First-principles data

1. bare (010) surface of NiSi (space group Pnma, b < a and b < c), surface Ni atom (bonded to 4 Si, and to 2 C of the adsorbate; 0.1 Å above the adsorbate-free surface's top heavy atom) beside intact adsorbed CoCp2, θ = 0.89 nm⁻²: PBEsol ΔSCF on r²SCAN+rVV10 geometries (remark: its lab check passed, but had no case like this; the thin slab distorts; the surface is metastable, as it has a lower form; partly dissociated, with a bond stretched by over 18%; a bond of the surface opens) core-level Ni 2p3/2 binding-energy shift (relative to the substrate's own line) -0.72 eV
2. bare Ni(111), surface Ni atom (bonded to 9 Ni, and to Zn of the adsorbate; level with the adsorbate-free surface's top heavy atom; one of 3 alike) beside the adsorbed product of the step ZnEt2 → ZnEt* + Et*, coverage 1.20 per nm²: PBEsol ΔSCF on r²SCAN+rVV10 geometries (remark: its lab check passed, but had no case like this; the product may have lower forms; about the mean of a spin-split line) core-level Ni 2p3/2 binding-energy shift (relative to the substrate's own line) -0.20 eV
3. pristine RuAl (110) facet, Ni atom (bonded to 4 C, and to 2 Al and 2 Ru of the surface) of intact adsorbed NiCp2, θ = 1.00 nm⁻²: RPBE ΔSCF on r²SCAN+rVV10 geometries (remark: not checked against measurements; partly dissociated, with a bond stretched by over 18%; less sure for a transition metal in a compound) core-level Ni 2p3/2 binding-energy shift (relative to Ni bonded to 4 C in gaseous Ni(CO)4, after adding the adsorbate-free surface's work function) -4.57 eV